DFT (r2SCAN) gives MnRh4Ru (P4/mmm, tetragonal) a ⟨V_Bader⟩(Mn) of 10.2 Å^3, a ⟨V_Bader⟩(Ru) of 13.4 Å^3 and a ⟨V_Bader⟩(Rh) of 14.5 Å^3.
r2SCAN+rVV10 gives GaLaTe2 (P21/m, monoclinic) an EFG tensor eigenvalue Vzz for La of -1.63 ×10²¹ V/m², an asymmetry parameter of the electric field gradient at La of 0.49, an abs(CQ) for La of 8.14 MHz, a max. NQR freq. (La) of 1.70 MHz, an EFG tensor eigenvalue Vzz for Ga of -10.1 ×10²¹ V/m² and an asymmetry parameter of the electric field gradient at Ga of 0.28.
DFT (r2SCAN) gives Sr4AlNbO8 (P21/c) a distance to the convex hull of 5 meV/atom, an atomization energy per atom of 6.05 eV/atom and a mass density of 4.87 g cm⁻³.
DFT (r2SCAN) gives Sc3Ir2Zn (P4/mmm) a width of the hyperbolic frequency range of 0.00 eV and an average interband ε₂ between 800 and 2500 nm of 41.